formula & space group & system & theory & remark & result \\
\hline
the aqueous cleavage of the Si-O bond of SiF-O at a corner of the cage Si4O6, whose other corners bear H (a cluster model of SiO2) by acid hydrolysis with H3O⁺ & - & 3 further explicit waters, etchant at 1 mol/L, associative path & LC-ωPBE-D3(BJ)/SMD//B3LYP-D4 & this method missed its lab check; the change with temperature is unreliable; probably too high, as the hydronium must stay beside the bond & log10 of the per-bond transition state theory rate in s⁻¹ at 80 °C in 1 M etchant 1.7; log10 of the per-bond transition state theory rate in s⁻¹ at 160 °C in 1 M etchant 1.9 \\
amorphous Ga-Zn oxide (Ga:Zn = 1:5) & - & Zn atom (bonded to 4 O; 3.85 Å from the defect) at an O vacancy holding one H (charge +1; as H on metal; the missing O was bonded to 4 Zn; nearest metals Zn at 1.7 Å, Zn at 2.1 Å, Zn at 2.7 Å, Zn at 2.7 Å and Ga at 3.2 Å) & LAK on r2SCAN geometries & such values missed their lab check; a learned potential made the glass; the sign means little, as η is near 1 & nuclear quadrupole coupling constant C_Q of ⁶⁷Zn 13.7 MHz \\
sapphire (aluminum oxide) & - & O$_{\mathrm{i}}$ defect, N↑ − N↓ equivalent to 0 μB at q = 0 and 1 μB at q = -1 & DD-r2SCAN & a lower electronic state was found; one charge is never the lowest (negative U); such values missed their lab check & ΔE$_{rel}$ at q = 0, initial geometry q = -1 3.42 eV; Huang–Rhys factor for lattice relaxation after the charge-state change -1 → 0, evaluated in charge state 0 52; effective phonon energy ħΩ in charge state 0, along the 0/-1 configuration coordinate 62 meV; effective phonon energy ħΩ in charge state -1, along the 0/-1 configuration coordinate 66 meV; emission FWHM at 0 K for hole capture in charge state -1 0.91 eV \\
the gas-phase dissociative ionization e⁻ + InCl2(StBu) → InCl(StBu) + Cl⁺ + 2 e⁻ & - & - & B2GP-PLYP-D3(BJ)//ωB97X-D3(BJ) & not checked against measurements & thermochemical threshold at 0 K 16.64 eV \\
Si2Cl6 adsorbed on bare rutile TiO2(110) & - & coverage 0.87 per nm², intact & r2SCAN+rVV10 & at best metastable, as a reacted form is lower in r2SCAN+rVV10 & adsorption-induced change in vacuum level, ΔE$_{vac}$ -0.64 eV \\
CF$_{3}$C(O)$_{2}$CHC(CF$_{3}$)O* → CHC(CF$_{3}$)O* + CF$_{3}$C(O)O* on Rh(111) & - & - & r2SCAN+rVV10//rev-vdW-DF2 & the same calculation in rev-vdW-DF2 missed its lab check; the slab's lower magnetic state isn't used & activation energy from the adsorbed reactant 0.49 eV \\
HCOOH on unpassivated, bare Ir(111) & - & molecular adsorbate, areal density 0.98 nm⁻² & vdW-DF2 & - & shortest O-Ir bond length between adsorbate and surface 2.33 Å \\
substitutional Ni at a lattice site 4.0 Å below the stepped Mo(321) surface & - & - & r2SCAN+rVV10 on rescaled rev-vdW-DF2 geometries & the same calculation in rev-vdW-DF2 missed its lab check on pure metals & energy change on replacing one Mo with Ni (solid Mo and ferromagnetic solid Ni reservoirs) 0.99 eV \\
tungsten carbide (WC) & #187 & Ni diffusion via vacancies, substitutional on the W site, paired with V_W & r2SCAN meta-GGA & - & Q$_{Bader}$(Ni), lowest-energy state 0.50 e; local magnetic moment on Ni in the most stable configuration 0.0 Bohr magnetons; defect relaxation volume in the ground state -3.9 Å³; shortest Ni-C distance in the lowest-energy state 2.05 Å \\
Si(100)-(2×1):F with one F on each dimer atom & - & etch step (*Ge)2(*GeF)SiF + F(g) → (*Ge)2SiF2 + *GeF• (F• breaking the Si-Ge dimer bond, from the Si side; Ge in place of three of the site's Si neighbours), 1.18 nm² surface cell & r2SCAN+rVV10 & not checked against measurements & reaction energy from the separated reactants to the product -4.44 eV \\
low-density non-crystalline InGaZnO$_{4}$ (mass density 5.53 g/cm³) & - & O atom (bonded to 2 Ga and 2 Zn; to 2 Ga and 1 Zn without the defect; 3.76 Å from the defect) at interstitial H (charge +1; as a hydroxyl; nearest metals In at 2.5 Å, Zn at 2.6 Å, Zn at 2.8 Å, Ga at 2.9 Å and Zn at 3.2 Å) & r2SCAN meta-GGA & such values missed their lab check; a learned potential made the glass & ¹⁷O QCC (C_Q) 3.97 MHz; asymmetry parameter η of the electric field gradient tensor 0.34 \\
removal of one sulfur atom from an isolated MoSF$_{3}$ molecule to leave MoF$_{3}$ & - & - & PBE0-D3(BJ)//ωB97X-D3(BJ) & not checked against measurements & ΔE$_{diss}$(0 K) 3.79 eV \\
third transition state in the aqueous cleavage of the Ge-Ge bond of Ge(GeH3)(OH)2-GeH3 (a cluster model of germanium) by NH2O⁻ & - & 3 further explicit waters, etchant at 1 mol/L, associative path; at this point: H transfer & ωB97M-V/SMD//B3LYP-D4 & - & partial charge on the central Ge from IAO population analysis 1.31 e; IAO atomic charge on the departing Ge atom -0.07 e \\
the gas-phase dissociative electron attachment e⁻ + TaH2F2 → TaHF2 + H⁻ & - & - & r2SCAN-D4//ωB97X-D3(BJ) & not checked against measurements; a ground state's spin is unsure & thermochemical threshold at 0 K 2.31 eV \\
the reaction cyclo[C(CHCH2)CHCHCHCH]* + O* → cyclo[C(CHCH)CHCHCHCH]* + OH* on Ru(0001) & - & - & RPBE//rev-vdW-DF2 & not checked against measurements & reaction energy with each species adsorbed separately 0.58 eV \\
Si$_{0.5}$Ge$_{0.5}$(100)-2×1 with one Cl saturating the dangling bond of each dimer atom & - & etch step (*Ge)2(*GeCl)SiCl + HCl(g) → (*Ge)2SiCl2 + *GeHCl (HCl breaking the Si-Ge dimer bond), Si center, neighbors before reaction Cl (2.04 Å), Ge (2.38 Å), Ge (2.39 Å) and Ge (2.46 Å), scission of the 2.46 Å bond, 1.22 nm² cell & HSE06-D3(BJ)//r2SCAN+rVV10 & not checked against measurements; one random arrangement of the alloy & adsorption energy E$_{ads}$ before reaction (negative = exothermic) -0.18 eV; reaction energy from separated reactants to product -0.11 eV \\
N vacancy close to the Si(001)/Si$_{3}$N$_{4}$ interface & - & 3-coordinated site (all Si) in amorphous Si$_{3}$N$_{4}$, 3.3 Å away from interface 2 & HSE06 hybrid DFT & one site in one model & net magnetic moment (spin only) in charge state -1 0.00 Bohr magnetons; shortest Si-Si distance across the vacancy in charge state -1 2.41 Å \\
isolated system of one neutral manganese atom and one neutral mercury atom & - & lowest state found, head-on (180° c.m. scattering), c.m. energies & scalar-relativistic Hartree-Fock & not checked against measurements & minimum interatomic separation R$_{min}$ in a collision at 1 eV 2.557 Å; minimum interatomic separation R$_{min}$ in a collision at 3 eV 2.155 Å; minimum interatomic separation R$_{min}$ in a collision at 10 eV 1.775 Å; minimum interatomic separation R$_{min}$ in a collision at 30 eV 1.470 Å; minimum interatomic separation R$_{min}$ in a collision at 100 eV 1.146 Å; minimum interatomic separation R$_{min}$ in a collision at 300 eV 0.883 Å \\
clean (100) surface of TiN & - & reaction SiMe2(tBu)(NMe2) → C8H20NSi* + H* (by C-H scission, with the H going to the surface's N; SiMe2(tBu)(NMe2) = (tert-butyl)(dimethylamino)dimethylsilane), 1.16 nm² supercell & r2SCAN+rVV10 & - & Bader charge of the reacting Ti atom at the transition state 1.87 e; Bader charge of the reacting N atom at the transition state -1.73 e; Bader charge of the reacting C atom at the transition state -1.19 e; Bader charge of the reacting H atom at the transition state 0.34 e \\
InAs (F-43m) with Mg on 1.56% of the In sites (2.8×10²⁰ cm⁻³) & - & periodic array of neutral dopants, at the undoped r2SCAN+rVV10 lattice, no spin-orbit coupling & r2SCAN meta-GGA & not checked against measurements & Fermi-surface band velocity as a fraction of the undoped band's, corrected for folding by the dopant superlattice 0.98; Bloch spectral weight of the unfolded band at the Fermi level E$_{F}$ 99 %; contribution of magnesium orbitals to the band on the Fermi surface (FS) 0.2 %; pre-doping band weight on the replaced atom at E$_{F}$ 0.4 % \\
carbon (C) & #227 & Nb$_{\mathrm{C}}$ defect, charge state +1, off-center Nb, free-carrier scattering neglected, defect concentration 1×10²⁰ cm⁻³, 300 K, RTA & HSE06 (partly with r2SCAN force constants) + T-matrix and Boltzmann transport & the same calculation in r2SCAN missed its lab check on dopants that give free carriers; from a small supercell, whose images affect the defect strongly & frequency at which the cumulative κ$_{L}$ reaches 50% of its total 5.0 THz; phonon MFP at 50% thermal conductivity accumulation 590 nm \\
CNH* dissociation into NH* and C* on the Si-terminated CoSi$_{2}$(111) surface & - & - & harmonic transition-state theory on RPBE//rev-vdW-DF2 & the surface itself rearranges & log10 of the forward rate constant in s⁻¹ at 200 °C -9.5; log10 of the forward rate constant in s⁻¹ at 300 °C -6.0; log10 of the forward rate constant in s⁻¹ at 400 °C -3.5; log10 of the reverse rate coefficient in s⁻¹ per surface site at 300 °C, for unit coverages of the reacting species 7.4 \\
amorphous indium zinc oxide with an atomic In:Zn ratio of 2:1 & - & 12 non-hydroxyl O atoms (those within 4 Å of the defect) at interstitial H (charge -1; as a hydroxyl; nearest metals In at 2.3 Å, Zn at 2.3 Å, In at 2.4 Å, In at 2.5 Å and In at 2.9 Å) & r2SCAN meta-GGA & not checked against measurements; a learned potential made the glass; it may ionize in a larger cell; metals trap two of the electrons, and in HSE06 such forms are almost never as stable as charge +1; includes a lasting rearrangement of the glass; without the cell's charged background, about 0.2 eV higher per unit of positive charge & average initial-state O 1s core-level binding energy shift relative to the same atoms in the defect-free structure -0.19 eV \\
gas-phase dissociative ionization e⁻ + ZnCl2(OMe2) → ZnCl(OMe2) + Cl⁺ + 2 e⁻ & - & - & ωB97M-V//ωB97X-D3(BJ) & not checked against measurements & thermochemical threshold at 0 K 17.66 eV \\
amorphous indium zinc oxide with an atomic In:Zn ratio of 1:3 & - & Zn atom (bonded to 4 O at 1.91 to 2.06 Å), quenched, defect-free, sample ID 3 & r2SCAN meta-GGA & such values missed their lab check; a learned potential made the glass & nuclear quadrupole coupling constant C_Q of ⁶⁷Zn 18.7 MHz; asymmetry parameter η of the electric field gradient tensor 0.21 \\
Ca2Cu2Ga & Immm & r2SCAN structure, axes a < b < c & HSE06 hybrid DFT & - & Fermi velocity averaged over the Fermi surface 8.04 ×10⁵ m/s \\
bare GaAs (110) substrate & - & Cl atom (bonded to Ga of the surface) of the adsorbed product of the step HfCl4 → HfCl3* + Cl*, adsorbed at a surface density of 0.74 × 10¹⁴ per cm² & r2SCAN ΔSCF on r2SCAN+rVV10 geometries & not checked against measurements; the product may have lower forms & Cl 2p3/2 core-electron binding energy shift (ΔCEBE) relative to Cl bound to Hf in an isolated HfCl$_{4}$ molecule -3.26 eV; initial-state contribution to the chlorine 2p3/2 chemical shift from chlorine bonded to hafnium in HfCl$_{4}$ vapour -1.37 eV; final-state effect on the Cl 2p3/2 core-electron binding energy shift from Cl bonded to Hf in gaseous HfCl$_{4}$ -1.89 eV \\
trigonal tellurium & #152 & Al$_{\mathrm{i}}$ defect, chemical potentials referenced to the elemental phases & rev-vdW-DF2 with HSE06 band edges & an unsure finite-size correction; a lower state may be missing; not checked against measurements & formation energy (E$_{F}$ = E$_{g}$/2) 0.63 eV; energetically most favorable charge state, Fermi level halfway between VBM and CBM 2 e \\
polar o-phase (Pca21) HfO$_{2}$ (011) film with 8 layers of metal ions and vacuum on both sides & - & polar axis ∥ c, biaxial strain ε = -1.5%, uncapped, P+ and P− faces as in the as-cut film & r2SCAN+rVV10 & not checked against measurements; the film left that phase as it relaxed, and what it became depends on the search & excess stress per surface in the direction of the 5.15 Å cell edge (positive values tensile) -3.99 N/m; half the slab's total excess 2D stress perpendicular to the 5.15 Å lattice vector (tensile positive) 11.64 N/m; magnitude of the excess shear stress per face along the 5.15 Å cell edge 0.01 N/m \\
hydroxylated bixbyite In2O3(111), with 3.4 bridging OH per nm² & - & N atom (in C9H24HfN3; bonded to 2 C and Hf) of the adsorbed product of the step O-H* + Hf(NEtMe)4 → O-Hf(NEtMe)3* + HNEtMe, coverage 0.56 per nm² & r2SCAN ΔSCF on r2SCAN+rVV10 geometries & its lab check passed, but had no case like this; the product may have lower forms & nitrogen 1s ionisation energy referred to the adsorbate-free surface's vacuum level after calibration against a single measured line 401.30 eV \\
beta-Ga2O3 & C2/m & Si on Ga's site next to interstitial O, charge -1, on the Ga site with 4 O at 1.84 to 1.87 Å & r2SCAN meta-GGA & such values missed their lab check & initial-state O 1s ΔBE referenced to the defect-free host (1 atom, distance to defect center 3.0 Å, algebraic minimum over 2 nonequivalent sites at that distance) -0.60 eV; initial-state ΔE$_{B}$(O 1s) w.r.t. perfect crystal (one atom at r = 3.0 Å from defect center, higher-valued of 2 site types at this r) -0.41 eV; O 1s E$_{B}$(defective) − E$_{B}$(pristine) in the initial-state picture for an atom 3.5 Å from the defect centre -0.06 eV; O 1s E$_{B}$(defective) − E$_{B}$(pristine) in the initial-state picture for an atom 4.1 Å from the defect centre -0.65 eV; O 1s E$_{B}$(defective) − E$_{B}$(pristine) in the initial-state picture for an atom 4.7 Å from the defect centre -0.86 eV \\
aluminum nitride (AlN) & - & nearest-neighbor Ga$_{\mathrm{Al}}$–H$_{\mathrm{i}}$ pair, in the q = -1 charge state & r2SCAN meta-GGA & - & average partial charge from Bader analysis of 2 nitrogen atoms 1.7 Å away from the defect center -2.19 e; average partial charge from Bader analysis of 2 aluminum atoms 2.1 Å away from the defect center 2.42 e; Bader charge on a single N atom at 2.4 Å from the defect centre -2.40 e; average partial charge from Bader analysis of 2 aluminum atoms 2.6 Å away from the defect center 2.41 e; net Bader charge of one nitrogen atom located 2.8 Å from the center of the defect, for the lower-valued of 2 kinds of site there -2.40 e; N QTAIM charge (single atom, 2.8 Å from the defect centre, higher-valued of 2 site types there) -2.22 e \\